Simulation summary

TiZr2Hf3N6 (Cm, No. 8), +0.5% uniaxial deformation along [100] by GGA-PBE -> DOS within ~0.4 eV of E_F 0.353 states/eV per atom, E_strain 0.334 meV atom⁻¹, σ (uniaxial, tension positive) 2.189 GPa
ordered Hf0.25Zr0.75Si (Pmm2, No. 25) by GGA-PBE -> formation energy per atom -0.54 eV atom⁻¹
YScLa2O6 (P21/c, No. 14) by r²SCANh -> calculated E_g^dir 5.873 eV
SnSrFeBiO6 (F-43m) by GGA-PBEsol (remark: not the ground state) -> calculated electronic band gap 0.00 eV
HfZrN2 (P-6m2) by DFT-LDA -> cell volume per atom 11.3 Å³/atom
cubic NiLaO3, P = 3 GPa by GGA-PBEsol (remark: doubtful) -> DOS within ~0.2 eV of E_F 0.265 states/eV per atom
Al2AsBi (P-4m2) by r2SCAN meta-GGA -> electron effective mass m* 0.07 m_e
HfSSe (C2/m, No. 12), P = 4.5 GPa by r²SCAN+rVV10 -> lowest optical phonon frequency at Γ (imaginary shown as negative) 60.81 cm^-1
scandium nitride (P63mc, No. 186), same cell size and shape as InN by r²SCAN0 -> calculated E_g^dir 5.198 eV; vs experiment: unstrained ScN (rock-salt, Fm-3m): smallest direct gap 2.1 eV
GaRbO2 (Fd-3m, No. 227), +1% (001) biaxial strain by DFT-LDA (remark: doubtful) -> m_h* (harmonic average over directions) 1.972 m_e
ordered Lu3Ga0.5Al0.5C (P4/mmm, No. 123) by GGA-PBEsol -> calculated electronic band gap 0.00 eV
TiSn2Ba3O9 (P4/mmm, No. 123), +1.6% (100) biaxial strain by r2SCAN meta-GGA -> calculated E_g^dir 2.136 eV